compound; system; functional; remark; spin-splitting energy E_singlet − E_quintet (no ZPE) [eV]
gaseous MoMeF2⁻; quintet, anion of: difluoro(methyl)molybdenum; ωB97M-V//ωB97X-D3(BJ); the singlet is spin-contaminated, so the true gap may differ much; 0.52
gaseous Ru(NH3); name: ammineruthenium; ωB97M-V//ωB97X-D3(BJ); "the singlet is spin-contaminated, so the true gap may differ much; a ground state's spin is unsure"; 0.26